{"formula": "alpha-lithium boronitride", "xc": "r2SCAN meta-GGA", "electronic contribution to the dielectric constant": 3.64, "ε_ion": 12.7, "refr. index": 1.91, "double refraction": 0.060, "below-bandgap Fresnel reflectance": 0.098, "α_e [Å³ per formula unit]": 6.22}
{"formula": "InNd₃S₆", "sg": "Pnnm", "xc": "r2SCAN meta-GGA", "electronic contribution to the dielectric constant": 7.40, "ε_ion": 15.7, "refr. index": 2.72, "double refraction": 0.077, "below-bandgap Fresnel reflectance": 0.214, "α_e [Å³ per formula unit]": 37.5}
{"formula": "SnRb₂O₂", "sg": "P2₁2₁2₁", "xc": "r2SCAN meta-GGA", "electronic contribution to the dielectric constant": 3.54, "ε_ion": 5.11, "refr. index": 1.88, "double refraction": 0.034, "below-bandgap Fresnel reflectance": 0.094, "α_e [Å³ per formula unit]": 13.4}
{"formula": "barium zinc niobium oxide", "sg": "P-3m1", "xc": "r2SCAN meta-GGA", "electronic contribution to the dielectric constant": 4.72, "ε_ion": 47.4, "refr. index": 2.17, "double refraction": 0.025, "below-bandgap Fresnel reflectance": 0.137, "α_e [Å³ per formula unit]": 27.3}
{"formula": "K₂SnCl₄·H₂O", "sg": "Pnma", "xc": "r2SCAN meta-GGA", "electronic contribution to the dielectric constant": 2.90, "ε_ion": 7.05, "refr. index": 1.70, "double refraction": 0.089, "below-bandgap Fresnel reflectance": 0.068, "α_e [Å³ per formula unit]": 21.1}
{"formula": "Cs3(B12H12)Cl", "sg": "R-3m", "xc": "HSE06 hybrid DFT", "electronic contribution to the dielectric constant": 2.79, "refr. index": 1.67, "double refraction": 0.003, "below-bandgap Fresnel reflectance": 0.063, "α_e [Å³ per formula unit]": 32.8}
{"formula": "NaNO", "sg": "P2₁/c", "xc": "HSE06 hybrid DFT", "electronic contribution to the dielectric constant": 2.45, "refr. index": 1.57, "double refraction": 0.164, "below-bandgap Fresnel reflectance": 0.049, "α_e [Å³ per formula unit]": 2.70}
{"formula": "lanthanum oxide nitrate", "sg": "Pcca", "xc": "HSE06 hybrid DFT", "electronic contribution to the dielectric constant": 3.28, "refr. index": 1.81, "double refraction": 0.044, "below-bandgap Fresnel reflectance": 0.083, "α_e [Å³ per formula unit]": 7.88}
{"formula": "W₂Sr₃O₉", "sg": "R-3c", "xc": "r2SCAN meta-GGA", "remark": "has imaginary modes", "electronic contribution to the dielectric constant": 3.84, "refr. index": 1.96, "double refraction": 0.004, "below-bandgap Fresnel reflectance": 0.105, "α_e [Å³ per formula unit]": 21.7, "max. polar LO freq. [cm-1]": 867}
{"formula": "Pt₂PdZnO₆", "sg": "Cmmm", "xc": "r2SCAN meta-GGA", "electronic contribution to the dielectric constant": 9.06, "ε_ion": 4.58, "refr. index": 3.01, "double refraction": 0.201, "below-bandgap Fresnel reflectance": 0.251, "α_e [Å³ per formula unit]": 19.4}
{"formula": "rock-salt CaSe", "sg": "Fm-3m", "xc": "HSE06 hybrid DFT", "electronic contribution to the dielectric constant": 4.99, "refr. index": 2.23, "double refraction": 0.000, "below-bandgap Fresnel reflectance": 0.146, "α_e [Å³ per formula unit]": 7.03, "experiment": "electronic permittivity = 5.1 (rock-salt), refractive index = 2.274 (B1, at 589 nm)"}
{"formula": "PbLi₁₀Si₂O₁₀", "sg": "C2/m", "xc": "r2SCAN meta-GGA", "electronic contribution to the dielectric constant": 3.05, "ε_ion": 8.34, "refr. index": 1.75, "double refraction": 0.058, "below-bandgap Fresnel reflectance": 0.074, "α_e [Å³ per formula unit]": 21.9}
{"formula": "Ca₂SrBaSb₂O", "sg": "I4mm", "xc": "HSE06 hybrid DFT", "electronic contribution to the dielectric constant": 7.39, "refr. index": 2.72, "double refraction": 0.143, "below-bandgap Fresnel reflectance": 0.214, "α_e [Å³ per formula unit]": 32.8}
{"formula": "α-SnF2", "sg": "C2/c", "xc": "HSE06 hybrid DFT", "electronic contribution to the dielectric constant": 3.34, "refr. index": 1.83, "double refraction": 0.083, "below-bandgap Fresnel reflectance": 0.086, "α_e [Å³ per formula unit]": 5.52}
{"formula": "CuAgF₆", "sg": "P312", "xc": "r2SCAN and HSE06", "electronic contribution to the dielectric constant": 5.32, "ε_ion": 2.55, "refr. index": 2.31, "double refraction": 0.265, "below-bandgap Fresnel reflectance": 0.156, "α_e [Å³ per formula unit]": 13.4}
{"formula": "GaInCu₂S₄", "sg": "I-4", "xc": "r2SCAN meta-GGA", "electronic contribution to the dielectric constant": 7.88, "ε_ion": 2.65, "refr. index": 2.81, "double refraction": 0.015, "below-bandgap Fresnel reflectance": 0.225, "α_e [Å³ per formula unit]": 26.4}